Simulation summary

At the AM05 level, Al1 Bi2 Mn1 O6 in R3, no. 146 (remark: doubtful: it includes the strain energy of another functional's geometry) shows an E_mix (ref. BiAlO3 and BiMnO3, both R3c) of 46.72 meV atom⁻¹.